Simulation summary

| formula | space group | system | theory | result |
|---|---|---|---|---|
| SnGe2SSe5 | Cm, No. 8 | - | LAK | theoretical smallest direct gap 1.209 eV |
| SnLi4SiS6 | P1, No. 1 | under uniaxial strain of +3% in the [100] direction | HSE06 hybrid DFT | theoretical smallest direct gap 3.571 eV; median energy of the optical transitions 7.916 eV; energy relative to the unstrained cell 2.836 meV/atom; uniaxial stress, positive in tension 1.555 GPa |
| MgHg2ZnTe4 | P3m1 | - | r²SCAN0 | theoretical smallest direct gap 1.730 eV |
| MgHgS2 | Cm | -1% biaxial strain in the (001) plane | HSE06 hybrid DFT | theoretical smallest direct gap 2.078 eV; energy relative to the unstrained cell 1.041 meV/atom; mean in-plane stress, positive in tension -0.694 GPa |
| Ta2Na2Se3S | P3m1, No. 156 | (0001)-plane biaxial strain: -1% | GLLB-SC | theoretical smallest direct gap 1.599 eV |
| Cd2Pb3Se5 | R-3m, No. 166 | - | HSE06 hybrid DFT | theoretical smallest direct gap 0.975 eV |
| ordered SrTe0.25Se0.75 | P4/mmm, No. 123 | - | CAM-B3LYP | theoretical smallest direct gap 5.572 eV |
| MgCaRb2Sb2 | P-4m2, No. 115 | under uniaxial strain of -1% in the [001] direction | HSE06 hybrid DFT | theoretical smallest direct gap 1.836 eV; energy relative to the unstrained cell 0.317 meV/atom; uniaxial stress, positive in tension -0.262 GPa |